Simulation summary

At the r²SCAN+rVV10 level, the ligand transfer F* + Zn(acac)2 → acac* + ZnF(acac), which hands acac to a top Si atom (originally bonded to 3 O and 1 F) on α-cristobalite SiO2(101) at a surface fluorine density of 4.9 nm⁻² (1.63 nm² cell) (remark: not checked against measurements) shows a reactant adsorption energy before reaction (negative means binding) of -0.60 eV and an E_rxn, isolated reactants to isolated products of 1.02 eV. At the RPBE//r²SCAN+rVV10 level, the reaction O-H* + Ti(NMe2)4 → O-Ti(NMe2)3* + HNMe2 (first ligand exchange) on GaAs(110) surface terminated by one OH per top-layer Ga and one H per top-layer As (1.35 nm² cell) (remark: not checked against measurements) shows a reactant adsorption energy (negative if bound) of 0.54 eV, an energy of reaction between isolated reactants and isolated products of -0.30 eV, a reaction energy ΔE, separated reactants → separated products, at the most favorable site found of -0.29 eV, an E_rxn with the gaseous product still adsorbed, relative to the separated reactants of 0.62 eV and a desorption energy of the gaseous product of -0.92 eV. According to r²SCAN+rVV10, the reaction Ge-H* + Ta(NMe2)5 → Ge-NMe2* + TaH(NMe2)4 (ligand's swap with surface hydrogen) on Ge(100)-(2×1):H, one H per surface dimer atom (1.28 nm² cell) (remark: not checked against measurements) has a reactant adsorption energy (negative if bound) of -0.84 eV, an energy of reaction between isolated reactants and isolated products of 0.50 eV, an E_rxn with the gaseous product still adsorbed, relative to the separated reactants of -0.20 eV and a desorption energy of the gaseous product of 0.70 eV. At the r²SCAN+rVV10 level, the reaction O-Ga(NMe2)2* + H2O → O-Ga(NMe2)(OH)* + HNMe2 (co-reactant's ligand exchange; following O-H* + Ga(NMe2)3 → O-Ga(NMe2)2* + HNMe2; the grafted Ga is bonded to one O and one OH of the surface) on wurtzite ZnO(0001) with a bridging hydroxyl coverage of 5.6 OH/nm² (1.08 nm² cell) (remark: not checked against measurements; the polar slab has an unscreened field) shows a reactant adsorption energy (negative if bound) of -1.35 eV, an energy of reaction between isolated reactants and isolated products of -0.42 eV, an E_rxn with the gaseous product still adsorbed, relative to the separated reactants of -0.75 eV and a desorption energy of the gaseous product of 0.33 eV.